compound & symmetry & case & method & remark & result \\
\hline
4H-SiC & P6$_{3}$mc, no. 186 & $\mathrm{Mg_{Si}}$–$\mathrm{F_{i}}$, Si(h) site, total magnetization 1 μ_B (q = -2) and 0 μ_B (q = -3) & r2SCAN & one charge is never the lowest (negative U); the pair isn't bound at some charges; this method missed its lab check & E(3-/2-) - E$_{VBM}$ 1.78 eV; E$_{CBM}$ - E(3-/2-) 0.83 eV \\
amorphous SiO$_{2}$ with 4.1 F atoms/nm² & - & Zr atom (bonded to 4 Cl, and to F of the surface) of intact adsorbed ZrCl4, surface coverage 0.69 nm⁻² & PBEsol ΔSCF on r2SCAN+rVV10 geometries & not checked against measurements; one small patch, and a learned potential made the glass; the surface is metastable, as it has a lower form; less sure for a transition metal in a compound & Zr 3d5/2 CLS relative to Zr coordinated to 4 Cl in an isolated ZrCl$_{4}$ molecule -0.71 eV \\
ZrO$_{2}$ (polar orthorhombic Pca2₁) doped with Ba on 6.25% of the cation sublattice and charge-balanced by vacancies on 3.12% of O sites & - & lattice-matched to the polar phase's (111) plane under -2% biaxial strain, own minimum-energy orientation, cation disorder from a single Zr$_{30}$Ba$_{2}$O$_{62}$ SQS & PBEsol & not checked against measurements & smallest pseudocubic lattice constant 5.017 Å; intermediate pseudocubic lattice parameter 5.103 Å; longest pseudocubic lattice constant 5.263 Å \\
cubic Y$_{2}$O$_{3}$ & Ia$\bar{3}$, no. 206 & $\mathrm{Ca_{Y}}$–$\mathrm{N_{O}}$, charge -1, spin 1/2, on the Y site with 6 O at a mean 2.28 Å, about C1 symmetry, nucleus: O with 4 Y at 2.26 to 2.31 Å, 3.0 Å from the atom with the most spin & PBEsol on HSE06 geometries & the sign means little, as η is near 1 & C$_{Q}$(¹⁷O) 0.70 MHz \\
SiO$_{2}$ on a 4H-SiC(1$\bar{1}$00) substrate & - & C atom (bonded to 1 H at 1.10 Å and 3 Si at 1.81 to 1.84 Å; bonded to the added H; 0.7 Å into the 4H-SiC from the interface) at interstitial H (charge -1; 1.7 Å into the 4H-SiC from the interface) in a stack & HSE06 & one small model of the interface & IAO partial charge on C in the ground state -0.94 e \\
cubic BN & F$\bar{4}$3m, no. 216 & $\mathrm{As_{i}}$ center, ground-state configuration along the migration path & r2SCAN & a rival form or path lies close; not checked against measurements & minimum principal component of the elastic dipole tensor, charge state -1, Fermi level at the valence band maximum (positive for expansion) 46.1 eV; middle eigenvalue of the elastic dipole tensor, charge state -1, E$_{F}$ at the valence band maximum (positive for lattice expansion) 51.5 eV; largest principal value of the elastic dipole tensor in charge state -1 with the Fermi level at the VBM (positive for lattice expansion) 82.5 eV \\
cubic GaP & F$\bar{4}$3m, no. 216 & P recoil, single 14.3 eV recoil event, 4 Ga nearest neighbours, 144-atom supercell at 0 K, initial velocity ~3° from [$\bar{1}$$\bar{1}$$\bar{1}$] and 3° from the vector to one of those neighbours, aimed to miss the Ga atom 2.4 Å ahead by 0.1 Å & RPBE on r2SCAN geometries & not checked against measurements; the pseudopotentials are a few % off in the closest collision & trajectory's peak potential energy above that of the defect-free crystal 10.60 eV \\
Nb adatom at a close-packed V(110) step & - & - & transition-state theory on r2SCAN+rVV10 with PBEsol's prefactor & this method missed its lab check on barriers & Γ$_{edge}$ per path for hops along the step foot at 25 °C 6.9e+06 s⁻¹; Γ$_{edge}$ per path for hops along the step foot at 100 °C 8.9e+07 s⁻¹; Γ$_{edge}$ per path for hops along the step foot at 250 °C 1.6e+09 s⁻¹; Γ$_{edge}$ per path for hops along the step foot at 400 °C 8.2e+09 s⁻¹ \\
reaction Mo(CO)* → Mo* + CO* on Mo/Si-terminated tetragonal MoSi2(110) & - & - & harmonic transition-state theory on optB88-vdW//rev-vdW-DF2 & the same calculation in rev-vdW-DF2 missed its lab check on barriers & log10(k$_{f}$/s⁻¹) at 200 °C 11.9; log10(k$_{f}$/s⁻¹) at 300 °C 12.0; log10(k$_{f}$/s⁻¹) at 400 °C 12.1; common logarithm of the rate constant of the back reaction in s⁻¹ per site, at 300 °C and unit coverages 11.1 \\
the reaction SiH3SiH2* → SiH3* + SiH2* on Si-terminated Mo3Si(110) precovered with 14.8 Si per nm² & - & 1.35 nm² cell & rev-vdW-DF2 & this method missed its lab check on clean surfaces' barriers; the surface itself rearranges; an adsorbed state may be short-lived; the layer has a lower arrangement that the search missed & reverse barrier referenced to the products adsorbed separately 1.49 eV \\
SiH$_{2}$I$_{2}$* → SiH$_{2}$I* + I* on F-precovered, Si-terminated NbSi$_{2}$(10$\bar{1}$2) (16.3 F/nm²) & - & slab cell with a surface area of 1.53 nm² & harmonic transition-state theory on rev-vdW-DF2 & this method missed its lab check on clean surfaces' barriers; the surface itself rearranges; the layer rearranges into a higher form than its reference, and a lower one may exist; an adsorbed state may be short-lived; the layer has a lower arrangement that the search missed; may include a further rebuilding of the surface; only an estimate, as no saddle converged & common logarithm of the rate constant of the back reaction in s⁻¹ per site, at 300 °C and unit coverages 1.9 \\
second intermediate for Si-N bond breaking in wet etching of silicon nitride by aqueous H$_{2}$F$_{3}$⁻ (cluster model Si(NH$_{2}$)$_{2}$(OH)-NH$_{2}$) & - & 3 further explicit waters, etchant at 1 mol/L, associative path; at this point: adduct & ωB97M-V/SMD//B3LYP-D4 & - & Wiberg bond order between the central Si and the leaving N 0.42; IAO-derived charge of the silicon center 1.81 e; IAO charge on the leaving N -0.78 e; Wiberg bond order (WBO) of the new silicon–fluorine bond 0.48 \\
the reaction Ir(MeCp)(cod)* → Ir(cod)* + (MeCp)* on Ir(111) precovered with 5.6 CO per nm² & - & 1.61 nm² cell, cod: 1,5-cyclooctadiene & harmonic transition-state theory on RPBE//rev-vdW-DF2 & DFT didn't follow the whole path; may be too fast, as any rise to the separated fragments isn't counted & log10 of the unblocked reaction probability per gas-surface encounter at 300 °C (no blocking by the layer) -31.1 \\
bare Co(0001) & - & I atom (bonded to 3 Co of the surface; one of 4 alike) of reacted SiI4 (split into Si (on Co) and 4 × I (on Co)), coverage 1.19 per nm² & RPBE ΔSCF on r2SCAN+rVV10 geometries & not checked against measurements; other products may be lower & I 3d5/2 BE shift (after adding the work function of the surface without adsorbates, reference: I attached to Si in SiI$_{4}$ vapor) -2.11 eV \\
reaction Co(acac)3* → Co(acac)2* + acac* on Co/Si-terminated CoSi(100) precovered with 14.1 Si per nm² & - & 1.56 nm² cell, acac: acetylacetonate & RPBE//rev-vdW-DF2 & the surface itself rearranges; the reactant is unbound in this method, so this means little; the top lies below the separated reactants or products & activation energy (E$_{a}$) relative to the adsorbed reactant state -0.46 eV \\
aqueous HF/HCl etching of the B–O bond of BF$_{2}$-OSi(OH)$_{3}$ (borosilicate glass cluster model) & - & associative reaction path, 1 M etchant as a preformed complex, 3 added explicit waters & r2SCAN-D4/SMD//B3LYP-D4 & this method missed its lab check; in ωB97M-V/SMD it lies below a neighboring minimum, so is no barrier from that side & ΔG‡(TS2, H transfer) measured from the separated reactants at 25 °C -34.6 kJ/mol \\
the reaction Cu(Me-amd)* → Cu(CH3NC(CH3)NCH2)* + H* on Al-terminated θ-CuAl2(001) precovered with 21.9 Cu per nm² & - & 1.46 nm² cell, Me-amd: N,N'-dimethylacetamidinate & optB88-vdW//rev-vdW-DF2 & the same calculation in rev-vdW-DF2 missed its lab check on clean surfaces' barriers; the surface itself rearranges; the layer rearranges into a lower form than its reference; an adsorbed state may be short-lived; the layer has a lower arrangement that the search missed; counts from the reactant's rearranged layer; the top may be too high, as its layer is in a higher form than the reactant's; the layer is metastable & activation energy (E$_{a}$) relative to the adsorbed reactant state 1.56 eV \\
Si$_{3}$H$_{8}$* → SiH$_{3}$SiH$_{2}$* + SiH$_{3}$* on iPr-amd-precovered (1.3 nm⁻²) Ni/Si-terminated NiSi(111) & - & 1.54 nm² cell, iPr-amd: N,N'-diisopropylacetamidinate & rev-vdW-DF2 & this method missed its lab check on clean surfaces' barriers; an adsorbed state may be short-lived; only a state on top of the layer, and a chemisorbed one may have been missed; it may split as it lands; the layer rearranges into a higher form than its reference, and a lower one may exist & activation energy (E$_{a}$) relative to the adsorbed reactant state 0.51 eV \\
reaction RuCp2* + H* → Ru(Cp)* + CpH* on Al/Ru-terminated RuAl(110) & - & - & RPBE//rev-vdW-DF2 & the path may rise further; a lower path, on which other bonds change too, may exist; only an estimate, as no saddle converged & ΔE‡ from the separately adsorbed reactants 1.61 eV \\
cubic AuAl$_{2}$ & Fm$\bar{3}$m, no. 225 & platinum diffusing by the vacancy mechanism, Pt substituting for Al together with an Al vacancy as the initial state, whose lowest-energy solute-vacancy complex places Pt on an Au site & PBEsol on r2SCAN geometries & the same calculation in r2SCAN missed its lab check & activation energy for diffusion with a frozen-in vacancy concentration 0.73 eV \\
NaCl & Fm-3m & in tension along [100], other stresses relaxed & r2SCAN & past the first instability in r2SCAN & transverse strain perpendicular to the loading direction and to [010] at 10.6% tensile strain -1.3 %; transverse strain perpendicular to the loading direction and to [010] at 11.2% tensile strain -1.4 %; transverse strain perpendicular to the loading direction and to [010] at 11.9% tensile strain -1.5 %; transverse strain perpendicular to the loading direction and to [010] at 12.5% tensile strain -1.5 %; transverse strain perpendicular to the loading direction and to [010] at 13.1% tensile strain -1.6 %; transverse strain perpendicular to the loading direction and to [010] at 13.8% tensile strain -1.6 % \\
SiH$_{2}$Cl adsorbate on the Si-terminated (011) surface of IrSi (axis setting b < a < c) precovered with 7.6 Si atoms per nm² & - & slab cell with a surface area of 1.57 nm² & rev-vdW-DF2 & - & shortest Si_ads–Si_surf distance 2.35 Å; d(Si–H) in the adsorbate 1.49 Å; d(Si–Cl) in the adsorbate 2.10 Å \\
transition state of the gas-phase protolysis YCp3 + HI → YCp2I + CpH & - & singlet reaction channel & ωB97X-D3(BJ) & - & Y-C distance (breaking bond) 2.70 Å; MBO of the breaking Y–C bond 1.19; H-I distance (breaking bond) 1.74 Å; MBO of the breaking H–I bond 0.67; bond-forming Y···I distance 3.17 Å; MBO of the forming Y–I bond 0.41 \\
cubic C & Fd$\bar{3}$m, no. 227 & $\mathrm{Cr_{C}}$ center, charge-state-specific ground-state geometry & r2SCAN & - & relaxation volume for q = -1, E$_{F}$ at the VBM 10.2 Å^3; trace of the relaxation volume tensor for q = -1, E$_{F}$ at the CBM 9.4 Å^3; lowest (most negative or least positive) strain derivative of the formation energy among defect orientations, (001) biaxial tension, charge state -1, Fermi level at the valence band maximum -542 meV/%; largest (most positive) strain derivative of the formation energy among defect orientations, (001) biaxial tension, charge state -1, Fermi level at the valence band maximum -460 meV/%; strain sensitivity of the defect formation energy under [110] uniaxial tensile stress, signed minimum over orientations (q = -1, Fermi level at VBM) -267 meV/%; upper limit over orientations of the formation energy vs. tensile strain slope, uniaxial stress along [110], charge -1, Fermi energy at the valence band edge -227 meV/% \\